Computed values

[r2SCAN+U+rVV10] In3TiBr6 (P2_1/c, no. 14): nearest neighbours (Ti–Br) = 2.57 Å, nearest neighbours (In–Br) = 3.14 Å
[DFT-r2SCAN] LaInAl3 (Imma): nearest neighbours (Al–Al) = 2.66 Å, nearest neighbours (In–Al) = 2.88 Å, nearest neighbours (La–Al) = 3.26 Å
[r2SCAN+rVV10] La4CSeS2 (P2/m, no. 10): nearest neighbours (La–C) = 2.74 Å, nearest neighbours (La–S) = 2.89 Å, nearest neighbours (La–Se) = 2.98 Å
[r2SCAN+rVV10] RbHgInBr4 (C2/m, no. 12): nearest neighbours (In–Br) = 2.51 Å, nearest neighbours (Hg–Hg) = 3.32 Å, nearest neighbours (Rb–Br) = 3.49 Å